Calculated properties

With LAK on r²SCAN geometries, we obtain for Si_P-doped InAlP2 (P-4m2) at 1.56% site fraction, 3.4×10²⁰ Si/cm³ (atomically ordered alloy, neutral dopants on a regular lattice, r2SCAN cell of the dopant-free crystal, SOC off) (remark: not checked against measurements) a total spin moment per impurity of 1 μB, a μ(Si) of 0.15 μB and a magnetic moment on the nearest neighbors of Si of 0.14 μB. Calculations on zinc-blende SiC (3C, F-43m) containing 7.6×10²⁰ Tl atoms/cm³ in place of 1.56% of the C atoms (neutral dopants in a periodic supercell, undoped r2SCAN lattice parameters, without SOC) with LAK on r²SCAN geometries (remark: not checked against measurements) yield a total spin moment per impurity of 1.01 μB, a μ(Tl) of 0.24 μB and a magnetic moment on the nearest neighbors of Tl of 0.18 μB.